{"formula": "chromic fluoride", "sg": "R-3c", "xc": "Boltzmann equation in r²SCAN+U", "remark": "without scattering by spins", "ratio of the best direction's lattice thermal conductivity to the worst's at 300 K by the Boltzmann equation in r2SCAN+U": 1.69, "lattice thermal conductivity in its worst direction at 300 K by the Boltzmann equation in r2SCAN+U [W/(m K)]": 15.69, "mean lattice thermal conductivity at 300 K by the Boltzmann equation in r2SCAN+U [W/(m K)]": 19.27}